First-principles data

We ran r2SCAN on intermetallic Lu2RuCd (No. 221) and found that its formation energy is -0.44 eV per atom.